Sb1 Ti2 Zr1 (P4₂/mmc, #131) was studied in r2SCAN meta-GGA, where its misfit strain for the best simple lattice match to ZnO(0001) equals 14.6 %.